Relaxed structures from a DFT study of In on P's site in InP (F-43m)

They can include metastable forms, forms that only their symmetry keeps from distorting, and reference structures, such as a clean host or a free molecule. Many lattices were held, and may come from another functional. Learned potentials proposed many of the starting structures, and made any amorphous part.

A supercell with the defect (109 In and 107 P atoms), relaxed in HSE06:
216
Lattice="0 0 17.7201 0 17.7203 0 -17.7203 0 0" pbc="T T T"
In -14.744 2.985 0.007
In -3 3.023 0
In -0.002 5.921 0
In -14.761 8.859 -0.002
In -11.822 11.823 0.002
In 0.001 11.806 0.006
In -11.814 17.714 0.009
In -14.791 14.75 0.055
P -4.498 1.561 1.448
P -4.437 13.256 1.43
P -16.218 1.524 1.539
P -10.335 1.474 1.476
P -13.277 4.444 1.491
P -1.479 4.45 1.478
P -7.414 4.46 1.463
P -16.24 7.389 1.477
P -10.337 7.38 1.473
P -4.437 7.391 1.473
P -13.255 10.304 1.471
P -7.403 10.32 1.475
P -1.475 10.326 1.475
P -16.193 13.203 1.51
P -10.333 13.293 1.474
In -1.518 16.08 1.527
P -13.29 16.241 1.485
P -7.377 16.246 1.468
In -2.875 0.291 2.932
In -2.944 11.822 2.942
In -5.855 14.78 2.914
In -8.853 17.718 2.948
In -11.807 2.948 2.961
In -17.714 3.022 2.992
In -5.952 3.005 2.958
In -14.751 5.935 2.961
In -8.872 5.918 2.96
In -2.96 5.925 2.96
In -17.716 8.864 2.959
In -11.785 8.858 2.961
In -5.91 8.866 2.956
In -14.717 11.754 2.973
In -8.844 11.829 2.952
In -11.808 14.758 2.965
In -14.762 17.683 2.99
In -17.618 14.666 3.063
P -4.315 16.289 4.322
P -13.29 1.476 4.435
P -7.377 1.473 4.426
P -10.33 4.425 4.436
P -4.437 4.445 4.436
P -13.265 7.392 4.442
P -7.388 7.389 4.431
P -1.473 7.391 4.436
P -16.229 10.312 4.449
P -10.315 10.346 4.431
P -4.426 10.339 4.423
P -13.275 13.276 4.445
P -7.352 13.317 4.409
P -10.33 16.247 4.429
P -1.426 1.592 4.536
P -16.217 4.472 4.455
P -1.449 13.208 4.493
P -16.179 16.216 4.513
In -11.809 -0.002 5.909
In -8.854 2.946 5.91
In -14.761 2.955 5.918
In -17.714 5.932 5.925
In -11.803 5.902 5.916
In -5.915 5.918 5.911
In -14.749 8.852 5.924
In -8.855 8.865 5.91
In -2.957 8.865 5.908
In -11.793 11.812 5.916
In -5.898 11.823 5.897
In -8.841 14.77 5.895
In -2.922 14.774 5.871
In -17.696 17.71 5.918
In -5.852 17.71 5.853
In -2.965 3.019 5.967
In -17.705 11.757 5.959
In -14.713 14.75 5.967
P -16.235 1.481 7.398
P -10.334 1.475 7.385
P -4.428 1.474 7.381
P -13.281 4.429 7.394
P -7.387 4.431 7.383
P -1.461 4.468 7.421
P -16.23 7.389 7.407
P -10.33 7.387 7.387
P -4.435 7.389 7.385
P -13.276 10.338 7.394
P -7.379 10.346 7.376
P -1.48 10.304 7.419
P -16.232 13.274 7.404
P -10.318 13.299 7.382
P -4.418 13.311 7.364
P -1.469 16.245 7.383
P -13.255 16.252 7.419
P -7.355 16.257 7.355
In -2.955 11.823 8.849
In -5.903 14.769 8.846
In -8.85 17.716 8.844
In -14.761 0.001 8.868
In -11.81 2.948 8.867
In -5.916 2.947 8.853
In -17.715 2.955 8.868
In -14.759 5.899 8.873
In -8.862 5.906 8.86
In -2.963 5.922 8.872
In -17.712 8.853 8.885
In -11.808 8.857 8.866
In -5.913 8.865 8.852
In -14.754 11.808 8.875
In -8.857 11.812 8.854
In -17.715 14.763 8.857
In -11.791 14.764 8.873
In -2.949 17.719 8.854
P -13.289 1.474 10.347
P -7.394 1.477 10.329
P -1.477 1.476 10.334
P -16.239 4.423 10.348
P -10.338 4.43 10.337
P -4.442 4.429 10.325
P -13.287 7.385 10.342
P -7.389 7.388 10.329
P -1.474 7.377 10.337
P -16.237 10.337 10.349
P -10.335 10.34 10.335
P -4.437 10.342 10.319
P -13.282 13.295 10.343
P -7.39 13.298 10.321
P -1.475 13.291 10.332
P -16.245 16.245 10.337
P -4.432 16.248 10.329
P -10.337 16.258 10.337
In -5.917 -0.001 11.8
In -14.768 2.942 11.825
In -8.87 2.948 11.812
In -2.964 2.954 11.799
In -17.715 5.914 11.807
In -11.817 5.903 11.817
In -5.92 5.902 11.804
In -2.965 8.85 11.782
In -14.763 8.859 11.821
In -8.867 8.858 11.809
In -11.814 11.811 11.818
In -5.921 11.81 11.793
In 0 11.818 11.815
In -14.771 14.766 11.815
In -8.879 14.764 11.796
In -2.965 14.758 11.804
In -11.827 17.718 11.831
In -0.008 17.717 11.81
P -1.468 10.294 13.244
P -16.259 1.466 13.305
P -10.345 1.473 13.296
P -4.447 1.484 13.274
P -13.295 4.423 13.297
P -7.398 4.429 13.283
P -1.497 4.457 13.264
P -16.241 7.38 13.292
P -10.343 7.385 13.288
P -4.447 7.392 13.269
P -13.294 10.339 13.296
P -7.398 10.339 13.279
P -16.248 13.301 13.299
P -10.346 13.296 13.291
P -4.446 13.275 13.27
P -13.32 16.248 13.319
P -1.486 16.242 13.283
P -7.42 16.252 13.255
In -0.005 3.003 14.723
In -2.979 11.737 14.698
In -5.965 14.752 14.71
In -3.001 17.692 14.738
In -8.864 -0.001 14.767
In -11.828 2.94 14.772
In -5.921 2.956 14.761
In -14.767 5.906 14.77
In -8.876 5.899 14.762
In -2.965 5.934 14.753
In -17.718 8.859 14.762
In -11.819 8.859 14.766
In -5.929 8.853 14.752
In -14.775 11.815 14.775
In -8.874 11.811 14.761
In -0.042 14.749 14.771
In -11.822 14.767 14.778
In -14.811 17.706 14.809
P -1.483 13.17 16.148
P -7.388 1.475 16.242
P -1.569 1.567 16.167
P -16.251 4.43 16.25
P -10.347 4.42 16.243
P -4.461 4.472 16.22
P -13.29 7.379 16.244
P -7.411 7.39 16.233
P -1.478 7.389 16.239
P -16.243 10.327 16.245
P -10.351 10.341 16.241
P -4.449 10.313 16.23
P -7.397 13.278 16.236
P -10.338 16.245 16.247
P -4.505 16.221 16.168
P -13.309 1.463 16.26
P -13.313 13.307 16.256
P -16.342 16.239 16.335
In -2.985 14.682 17.54
In -17.675 0.316 17.603
In -8.865 2.951 17.716
In -11.81 5.908 17.717
In -5.929 5.933 17.715
In -8.88 8.863 17.715
In -2.958 8.864 17.715
In -5.929 11.785 17.711
In -8.855 14.765 17.716
In -5.901 17.708 17.705
